Calculated properties

monoclinic Cs<sub>7</sub>AsTe<sub>2</sub> in P2<sub>1</sub>/m, no. 11 | HSE | calculated band gap 1.01 eV
trigonal BiSbTe<sub>3</sub> in P3m1, no. 156 | r2SCAN+rVV10 (remark: without spin-orbit coupling) | calculated band gap 0.63 eV
rhombohedral In<sub>3</sub>Al<sub>11</sub>O<sub>18</sub> in R32, no. 155 | HSE | calculated band gap 0.78 eV
tetragonal Cu<sub>2</sub>GaBTe<sub>4</sub> in I-4, no. 82 | HSE | calculated band gap 1.55 eV